## AgAuRb2Te2 (#187)
r²SCAN results
density: 5.920 g/cm³
mean distance to the nearest neighbour: 3.099 Å
lattice constant a: 4.772 Å
lattice constant c: 10.40 Å
mean distance from the Rb site to its 12 nearest neighbours: 3.788 Å

## ordered Mg0.75Hg0.25Te (#160)
r²SCAN results
density: 4.756 g/cm³
mean distance to the nearest neighbour: 2.806 Å
lattice constant a: 4.599 Å
lattice constant c: 44.83 Å
mean distance from the Mg site to its 4 nearest neighbours: 2.803 Å

## Cl2O4PbSb2Sr (#38)
HSE06 results
density: 5.873 g/cm³
mean distance to the nearest neighbour: 2.382 Å
lattice constant a: 5.437 Å
lattice constant b: 5.638 Å
lattice constant c: 12.42 Å
mean distance from the Pb site to its 4 nearest neighbours: 2.492 Å

## C2La2Ni (#139)
r²SCAN results
density: 6.373 g/cm³
mean distance to the nearest neighbour: 2.130 Å
lattice constant a: 3.895 Å
lattice constant c: 12.38 Å
mean distance from the C site to its first shell of neighbours: 1.800 Å